DFT results

gas-phase reaction AsH2Me → AsH2 + Me
functional: a collision-limit estimate on ωB97M-V//PBE0-D3(BJ)
remark: not checked against measurements
log10 of an upper bound on the high-pressure rate constant in s⁻¹ (200 °C): -11.1
log10 of an upper bound on the high-pressure rate constant in s⁻¹ (300 °C): -6.0
log10 of an upper bound on the high-pressure rate constant in s⁻¹ (400 °C): -2.5

gas-phase reaction Ir(iPr-amd)(C2H4)2 → Ir(C2H4)2 + iPr-amd, iPr-amd: N,N'-diisopropylacetamidinato
functional: a collision-limit estimate on PBE0-D3(BJ)
remark: not checked against measurements
log10 of an upper bound on the high-pressure rate constant in s⁻¹ (200 °C): -14.8
log10 of an upper bound on the high-pressure rate constant in s⁻¹ (300 °C): -8.5
log10 of an upper bound on the high-pressure rate constant in s⁻¹ (400 °C): -4.1

gas-phase reaction GeCl2(OMe2) → GeCl2 + Me2O
functional: a collision-limit estimate on CCSD(T)//PBE0-D3(BJ)
remark: not checked against measurements
log10 of an upper bound on the high-pressure rate constant in s⁻¹ (200 °C): 10.5
log10 of an upper bound on the high-pressure rate constant in s⁻¹ (300 °C): 11.7
log10 of an upper bound on the high-pressure rate constant in s⁻¹ (400 °C): 12.5

gas-phase reaction [Al(OH)3]2 → 2 Al(OH)3
functional: a collision-limit estimate on ωB97M-V//PBE0-D3(BJ)
remark: not checked against measurements
log10 of an upper bound on the high-pressure rate constant in s⁻¹ (200 °C): -8.4
log10 of an upper bound on the high-pressure rate constant in s⁻¹ (300 °C): -3.7
log10 of an upper bound on the high-pressure rate constant in s⁻¹ (400 °C): -0.5